First-principles data

transition-state theory on HSE06-D3(BJ)//r²SCAN+rVV10 run on a-Si₃N₄ with 4.3 NH₂/nm² and 4.3 NH/nm², reaction [C11H19O2]* + Hf(NMe2)4 → NMe2* + [C11H19O2]Hf(NMe2)3 (Hf(NMe2)4 = tetrakis(dimethylamido)hafnium) at a full inhibitor layer of 2,2,6,6-tetramethyl-3,5-heptanedione (enol) (bound by Hthd + NH2* → C11H19O2* + NH3; 1.7 per nm²), less one molecule per cell,, 1.16 nm² slab cell, gas phase at 10 Pa (remark: not checked against measurements; from a constrained structure, not a true saddle; its edge-sharing tetrahedra may be unusually reactive; one patch of a glass that a learned potential made; other bonds change too; the reference layer relaxed to a lower form; the slab has a lower form; with estimated vibrations) finished: log10 of the forward rate constant from the adsorbed state (s⁻¹) at 250 °C = -45.6
transition-state theory on HSE06-D3(BJ)//r²SCAN+rVV10 run on amorphous HfO2 with 6.7 OH per nm², reaction O-[C4H12NSi]* + HfI4 → O-HfI3* + [C4H12NSi]I at a full inhibitor layer of bis(dimethylamino)dimethylsilane (bound by SiMe2(NMe2)2 + H* → SiC4H12N* + C2H7N; 1.7 per nm²), 1.19 nm² cell, gas at 10 Pa (remark: not checked against measurements; an unconfirmed saddle; one patch of a glass that a learned potential made; with estimated vibrations) finished: log10 of the forward rate constant from the adsorbed state (s⁻¹) at 250 °C = -6.0
transition-state theory on rev-vdW-DF2//r²SCAN+rVV10 run on clean (110) surface of tungsten, reaction Mo(C6H6)2 → Mo(C6H6)* + C6H6* at a full inhibitor layer of butanethiol (bound by BuSH → C4H9* + S* + ½ H2; 2.7 per nm²), 1.48 nm² slab cell, gas phase at 10 Pa (remark: not checked against measurements; from a constrained structure, not a true saddle; the inhibitors move aside, over an unknown barrier; with estimated vibrations) finished: log10 of the forward rate constant from the adsorbed state (s⁻¹) at 250 °C = -6.7
transition-state theory on rev-vdW-DF2//r²SCAN+rVV10 run on methylated amorphous SiO2 (a model of SiOCH), with 2.8 Si-CH3 and 1.4 OH per nm², reaction O-H* + HfCp(NMe2)3 → O-Hf(NMe2)3* + CpH (HfCp(NMe2)3 = (cyclopentadienyl)tris(dimethylamido)hafnium), 1.45 nm² cell, gas at 10 Pa (remark: this method missed its lab check on sticking probabilities; one patch of a glass that a learned potential made; the slab may have a lower form; with estimated vibrations) finished: log10 of the forward rate constant from the adsorbed state (s⁻¹) at 250 °C = 2.3
transition-state theory on rev-vdW-DF2//r²SCAN+rVV10 run on clean TiN(100) surface, reaction MoOF4 → MoOF4* (between the inhibitors) at a full inhibitor layer of butanethiol (bound by BuSH → C4H9S* + ½ H2; 5.6 per nm²), less one molecule per cell,, 1.78 nm² slab cell, gas phase at 10 Pa (remark: not checked against measurements; from a constrained structure, not a true saddle; the adsorbed precursor is ionized, so this holds only at about one per cell; the reference layer relaxed to a lower form; the top may be a constrained point on the way into the layer; with estimated vibrations) finished: log10 of the forward rate constant from the adsorbed state (s⁻¹) at 400 °C = 7.6
transition-state theory on optB88-vdW//r²SCAN+rVV10 run on clean (0001) surface of ruthenium, reaction Ru(tmm)(CO)3 → Ru(tmm)(CO)2* + CO* (Ru(tmm)(CO)3 = tricarbonyl(trimethylenemethane)ruthenium) at a full inhibitor layer of acetylacetone (enol) (bound by Hacac → C5H7O2* + ½ H2; 2.5 per nm²), less one molecule per cell,, 1.57 nm² slab cell, gas phase at 10 Pa (remark: not checked against measurements; from a constrained structure, not a true saddle; the top may be a constrained point on the way into the layer; with estimated vibrations) finished: log10 of the forward rate constant from the adsorbed state (s⁻¹) at 250 °C = 5.1
transition-state theory on HSE06-D3(BJ)//r²SCAN+rVV10 run on OH-terminated amorphous Al₂O₃ (7.2 OH nm⁻²), reaction O-H* + Mo(NMe2)4 → O-Mo(NMe2)3* + HNMe2 (Mo(NMe2)4 = tetrakis(dimethylamido)molybdenum) at a full inhibitor layer of (dimethylamino)trimethylsilane (bound by SiMe3(NMe2) + H* → SiC3H9* + C2H7N; 2.7 per nm²), 1.11 nm² slab cell, gas phase at 10 Pa (remark: not checked against measurements; one patch of a glass that a learned potential made; the slab has a lower form; with estimated vibrations) finished: log10 of the forward rate constant from the adsorbed state (s⁻¹) at 250 °C = -15.0
transition-state theory on rev-vdW-DF2//r²SCAN+rVV10 run on bare Cu(111), reaction [C4H9S]* + Si2Cl6 → Cl* + [C4H9S]Si(SiCl3)Cl2 at a full inhibitor layer of butanethiol (bound by BuSH → C4H9S* + ½ H2; 6.1 per nm²), 1.48 nm² cell, gas at 10 Pa (remark: not checked against measurements; a surface atom is drawn up, over an unknown barrier; an inhibitor lifts off the surface, over an unknown barrier; from a constrained structure, not a true saddle; with estimated vibrations) finished: log10 of the forward rate constant from the adsorbed state (s⁻¹) at 400 °C = -8.9